α-MoO3 (Pnma), Se on O's site, on the 4c site with 1 Mo neighbours at a mean 1.67 Å by HSE06 → distance from the Se atom to its nearest neighbour, O (charge +2) 1.79 Å, displacement of the Se atom from the lattice site (charge +2) 0.52 Å, distance from the Se atom to its nearest neighbour, Mo (charge 0) 2.16 Å, displacement of the Se atom from the lattice site (charge 0) 0.26 Å